Computed values

crystal, space group, system, method, remark, result, experiment
(112) BiHf3Si3BO16 surface, #115, -, r2SCAN+rVV10, -, specific surface energy 2.08 J/m², -
Hf8C3N2, #12, -, r2SCAN, -, net spin moment 0.00 μB per atom, -
MgAg6In, P4/mmm, -, r2SCAN, -, bulk modulus B0 92 GPa, -
(001) Bi5Nb3O16 surface, #3, a different cut, r2SCAN, may be polar, specific surface energy 1.11 J/m², -
NbO(AsO4), #14, neutral O monovacancy (VO), r2SCAN, -, M_tot(with vacancy) − M_tot(pristine) 0.00 μ_B, -
NbMo7Ge4Si12, P4/mmm, -, r2SCAN, -, D_calc 6.92 g/cm^3; ΔE vs. competing phases 33 meV per atom; cohesive energy Ec 5.27 eV/atom; DOS(EF) 0.12 per eV per atom, -
Co3Si, #225, -, r2SCAN, -, net spin moment 1.07 μB per atom, -
(001) GeMo2O5 surface, #15, -, r2SCAN+U, -, specific surface energy 1.23 J/m², -
FePd6Pb2, #139, -, r2SCAN, -, average volume per atom 16.9 Å³/atom, -
Al3V3O8, #166, -, r2SCAN, -, ΔE vs. competing phases 20 meV per atom; DOS(EF) 0.21 per eV per atom, -
InTaN2, #46, -, r2SCAN, -, D_calc 7.85 g/cm^3; cohesive energy Ec 5.62 eV/atom, -
AuAl, #62, -, r2SCAN, -, D_calc 10.77 g/cm^3; ΔE vs. competing phases 4 meV per atom; cohesive energy Ec 3.91 eV/atom; DOS(EF) 0.22 per eV per atom, "AuAl (monoclinic B31, P21/m): density = 10.7 g/cm³"
Ca6Bi2S3, #12, -, r2SCAN+rVV10, -, modulus of rigidity 21 GPa; E-modulus 54 GPa, -
BaLa4As2Se2S, #139, -, r2SCAN+rVV10, -, modulus of rigidity 38 GPa; E-modulus 96 GPa, -
Zr5Pb2B8, #166, -, r2SCAN, -, Wulff shape elongation 1; equilibrium morphology flatness 9.02; largest {hkl} Wulff area fraction 83 %; area-averaged γ of the equilibrium crystal shape (ECS) 0.57 J/m²; sphericity of the Wulff shape 0.46, -
zirconium sesquioxide (Zr2O3), #115, -, r2SCAN, -, ρλ product 44.5 10⁻¹⁶ Ω m²; ρλ figure of merit along the optimum axis 37.5 10⁻¹⁶ Ω m²; ρ × λ (worst-case axis) 71.1 10⁻¹⁶ Ω m²; spin polarization of the current (negative for minority spin) 0.00 %, -
IrSiTe, #61, -, r2SCAN+rVV10, -, average volume per atom 19.0 Å³/atom, -
LiAl5Te8, #5, -, r2SCAN+rVV10, -, average volume per atom 30.9 Å³/atom, -
MgCd2O3, Immm, -, HSE06, -, computed electronic band gap 1.77 eV, -
Zr36Au17C17PS, #8, -, r2SCAN, -, average volume per atom 17.1 Å³/atom, -
(121) orthorhombic lanthanum gallate surface, #62, -, r2SCAN, -, specific surface energy 1.24 J/m², -
CuAlP4, #86, -, r2SCAN+rVV10, -, net spin moment 0.00 μB per atom, -
WTeO6, R-3, -, r2SCAN+rVV10, -, net spin moment 0.00 μB per atom, -
PtCu2Ag5, P4/mmm, -, r2SCAN, -, average volume per atom 15.6 Å³/atom, -
LuNi4As2, P42/mnm, "(211) surface, no spin", r2SCAN, -, specific surface energy 1.46 J/m², -
Co16CP15, #8, -, PBEsol, -, bulk modulus B0 219 GPa, -
(10-11) Sm2SnSb surface, #166, -, r2SCAN, -, work function φ 2.96 eV, -
In3SbSe3, #156, -, HSE06, -, computed electronic band gap 0.63 eV, -
MgTi3CN3, Pm-3m, -, the RPA on the rivals' mixture (on r2SCAN's orbitals), -, RPA energy relative to competing phases 3 meV per atom, -
La3CuSiSe7, #173, -, r2SCAN+rVV10, -, minimum energy separation to the next conduction band for states near the CBM 0.40 eV; effective electron mass mn* in the direction of lowest mass 0.70 m0; effective electron mass mn* in the direction of largest mass 0.96 m0; energy separation between the CBM and the opposite-spin conduction band edge 0.00 eV; energy separation to the next conduction band at the CBM 0.61 eV; smallest separation ΔE_min to the next band for near-edge hole states 0.00 eV, -
β-lead(II) oxide, #57, -, "an optimally tuned hybrid (PBE-based, with a spin-orbit correction)", -, computed optimally tuned hybrid-functional separation between the lowest direct gap and the fundamental gap 0.39 eV, -
Ta3Cd, C2/m, (001) surface, r2SCAN, -, specific surface energy 0.80 J/m², -